Computed values

Cu substituting for Al at the (112)[1-10] symmetric tilt grain boundary in θ-CuAl2, 1.21 solute atoms per nm² / r2SCAN meta-GGA (remark: not checked against measurements; may include another fault beside the boundary; a lower structure may exist) / minimum E_seg with respect to an equivalent bulk CuAl2 site (negative if bound) -0.73 eV